Calculated properties

cyclo[C(CH(CH2)(CH3))CHCC(CH3)(O)CHCH] adsorbed on Ru(10-15) | optB88-vdW//rev-vdW-DF2 (remark: the same calculation in rev-vdW-DF2 missed its lab check) | formation energy referenced to gas-phase CH₄, H₂O and H₂: 7.18 eV
lone iridium atom on a free-standing one-layer 1H-TaS₂ membrane with one vacant S column (two S atoms missing) | RPBE on rev-vdW-DF2 geometries (remark: not checked against measurements; leaving the opening costs more) | Eb for penetration through the sheet, from the landing site: 1.71 eV
gaseous SbMe2(OMe) | PBE0-D3(BJ) | molecular dipole moment: 1.16 D | HOMO energy level: -6.59 eV | calculated H-L gap: 6.01 eV | vibrational zero-point energy: 298.0 kJ mol⁻¹ | S°_298: 400 J/(mol K) | strongest infrared absorption peak, harmonic wavenumber: 1116 cm⁻¹
the gas-phase insertion Ga(CH3)3 + SiF2 → Ga(SiF2CH3)(CH3)2 | PW6B95-D3(BJ)//ωB97X-D3(BJ) | ΔrH(298 K): -156.7 kJ mol⁻¹
gas-phase reaction SnF4 → SnF3 + F | a collision-limit estimate on CCSD(T)//PBE0-D3(BJ) (remark: not checked against measurements) | log10 of an upper bound on the high-pressure rate constant in s⁻¹ at 200 °C: -31.8 | log10 of an upper bound on the high-pressure rate constant in s⁻¹ at 300 °C: -23.2 | log10 of an upper bound on the high-pressure rate constant in s⁻¹ at 400 °C: -17.1
bare, unpassivated (110) RuAl, C atom (bonded to 2 H and 2 C; one of 2 alike) of intact adsorbed tricarbonyl(1,3-cyclohexadiene)ruthenium, areal coverage of 1.00 per square nanometer | r2SCAN ΔSCF on r2SCAN+rVV10 geometries (remark: not checked against measurements; a charge-transfer final state, so the main line may lie higher) | core-level C 1s binding-energy shift (relative to C bonded to 2 H and 2 C in gaseous Ru(chd)(CO)3, after adding the adsorbate-free surface's work function): -1.25 eV | final-state (screening) part of the C 1s shift (relative to C bonded to 2 H and 2 C in gaseous Ru(chd)(CO)3, after adding the adsorbate-free surface's work function): -1.56 eV
gaseous bis(tert-butylamino)silane (SiH2(NHtBu)2), N atom (bonded to H, C and Si; one of 2 alike), free molecule | r2SCAN+rVV10 | d_N-H: 1.01 angstrom | d_N-C: 1.47 angstrom | d_N-Si: 1.71 angstrom
a-InGaZnO₄ with OH coverage of 6.9 nm⁻², surface In atom (bonded to 4 O, and to Cl of the adsorbate; 1.4 Å below the adsorbate-free surface's top heavy atom) beside intact adsorbed Si2Cl6, areal coverage of 0.86 per square nanometer | r2SCAN on r2SCAN+rVV10 geometries (remark: one small patch, and a learned potential made the glass; the surface is metastable, as it has a lower form; at best metastable, as a reacted form is lower; a bond of the surface opens) | ground-state QTAIM charge of In: 1.91 e | Bader atomic charge q(In) in the core-hole final state, hole charge counted: 2.30 e